First-principles data

With r2SCAN+U, we obtain for Tl2UF6 (space group Immm, No. 71) a calculated minimum direct energy gap of 1.91 eV and a calculated band gap including spin-orbit coupling of 1.68 eV.

With HSE, we obtain for Cr2TiO5 (space group C2/c, No. 15) a calculated minimum direct energy gap of 3.24 eV.

Calculations on titanite-type CaGe2O5 (space group C2/c) with GW (G0W0 from r2SCAN) yield a calculated minimum direct energy gap of 5.51 eV, a Z factor at the valence band edge of 0.78, a spectral weight of the quasiparticle peak at the CBM of 0.84, a calculated band gap including spin-orbit coupling of 5.49 eV and a calculated Eg^dir (with SOC) of 5.51 eV.

Calculations on KCoZrS3 (space group Cmcm, No. 63) with HSE yield a calculated minimum direct energy gap of 1.04 eV.

With HSE, we obtain for Cu2FeF9 (space group P-3m1) a calculated minimum direct energy gap of 3.10 eV.

Calculations on Sr2CuO2IBr (space group I4mm, No. 107) with HSE yield a calculated minimum direct energy gap of 2.50 eV and a calculated band gap including spin-orbit coupling of 2.50 eV.

Calculations on K4CaCl6 (space group R-3c) with HSE yield a calculated minimum direct energy gap of 6.62 eV and a calculated band gap including spin-orbit coupling of 6.58 eV.

Calculations on BiSe2 (space group C2/m, No. 12) with GW (G0W0 from r2SCAN) yield a calculated minimum direct energy gap of 1.18 eV, a Z factor at the valence band edge of 0.75, a spectral weight of the quasiparticle peak at the CBM of 0.79, a calculated band gap including spin-orbit coupling of 0.62 eV and a calculated Eg^dir (with SOC) of 0.62 eV.

With HSE, we obtain for Na3Bi2PuTe6 (space group C2/m, No. 12) a calculated minimum direct energy gap of 2.09 eV.

Calculations on NiTeO2 (space group P1, No. 1) with HSE yield a calculated minimum direct energy gap of 2.72 eV and a calculated band gap including spin-orbit coupling of 2.42 eV.

Calculations on C5H4O2N2 (space group P2_1/m, No. 11) with HSE yield a calculated minimum direct energy gap of 4.33 eV and a calculated band gap including spin-orbit coupling of 4.33 eV.

With HSE, we obtain for TiSeS (space group P2_1/m, No. 11) a calculated minimum direct energy gap of 0.43 eV, a calculated band gap including spin-orbit coupling of 0.07 eV and a calculated Eg^dir (with SOC) of 0.36 eV.

Calculations on Rb2Se3 (space group Cmc21) with HSE yield a calculated minimum direct energy gap of 1.66 eV and a calculated band gap including spin-orbit coupling of 1.55 eV.

Calculations on Ca3Mn2N4 (space group C2/m, No. 12) with HSE yield a calculated minimum direct energy gap of 0.14 eV.

With HSE, we obtain for Rb2LiAl3H12 (space group R-3m, No. 166) a calculated minimum direct energy gap of 4.19 eV and a calculated band gap including spin-orbit coupling of 4.19 eV.

With HSE, we obtain for BaMnPuO6 (space group P-31c, No. 163) a calculated minimum direct energy gap of 2.62 eV.

Calculations on C18H22Br4Hg2S2 (space group P-1, No. 2) with HSE yield a calculated minimum direct energy gap of 3.93 eV, a calculated band gap including spin-orbit coupling of 3.90 eV and a calculated Eg^dir (with SOC) of 3.92 eV.

Calculations on TlCu2SnBr8 (space group P-1, No. 2) with HSE yield a calculated minimum direct energy gap of 0.93 eV and a calculated band gap including spin-orbit coupling of 0.92 eV.

With r²SCAN, we obtain for Rb3(O2)2F (space group Immm, No. 71) a calculated minimum direct energy gap of 0.49 eV.

With HSE, we obtain for LaO2 (space group P-1, No. 2) a calculated minimum direct energy gap of 2.47 eV.

With HSE, we obtain for C14H16N2O6Zn (space group P2_1/c, No. 14) a calculated minimum direct energy gap of 4.85 eV and a calculated band gap including spin-orbit coupling of 4.85 eV.

With HSE, we obtain for Cs2RbPb2Cl7 (space group I4/mmm) a calculated minimum direct energy gap of 3.17 eV, a calculated band gap including spin-orbit coupling of 2.13 eV and a calculated Eg^dir (with SOC) of 2.13 eV.

With HSE, we obtain for La2MgVO6 (space group P2_1/c, No. 14) a calculated minimum direct energy gap of 2.79 eV.

With HSE, we obtain for Pr3NS3 (space group Pnma) (remark: 4f levels left out) a calculated minimum direct energy gap of 1.98 eV.

Calculations on Cs6SF4 (space group Cmcm, No. 63) with HSE yield a calculated minimum direct energy gap of 3.21 eV and a calculated band gap including spin-orbit coupling of 3.19 eV.

Calculations on Rb2KAsF6 (space group Fm-3m) with r²SCAN yield a calculated minimum direct energy gap of 4.98 eV.

With HSE, we obtain for NaSe2 (space group I-42d, No. 122) a calculated minimum direct energy gap of 2.10 eV and a calculated band gap including spin-orbit coupling of 2.01 eV.

Calculations on C12H12ClN3O5 (space group P-1, No. 2) with HSE yield a calculated minimum direct energy gap of 2.83 eV and a calculated band gap including spin-orbit coupling of 2.80 eV.

With HSE, we obtain for Ca3SnF2 (space group Cmcm, No. 63) a calculated minimum direct energy gap of 1.46 eV, a calculated band gap including spin-orbit coupling of 1.38 eV and a calculated Eg^dir (with SOC) of 1.38 eV.

With HSE, we obtain for CaTaAsO6 (space group P-31c) a calculated minimum direct energy gap of 4.59 eV, a calculated band gap including spin-orbit coupling of 4.54 eV and a calculated Eg^dir (with SOC) of 4.54 eV.

With HSE, we obtain for GdCu2InO4 (space group P-3m1, No. 164) a calculated minimum direct energy gap of 1.96 eV.

With HSE, we obtain for RbK3U2Te6 (space group C2/m) a calculated minimum direct energy gap of 1.93 eV.